DFT results

cubic Rb2AgSbCl6 in Fm-3m, cubic ((111) plane strained biaxially by +2.4%) was studied in DFT-LDA, where its hole conductivity effective mass (directional harmonic mean) equals 0.324 m₀, its total energy per atom referenced to zero strain equals 3.047 meV atom⁻¹ and its mean in-plane normal stress in the tension-positive convention equals 0.776 GPa.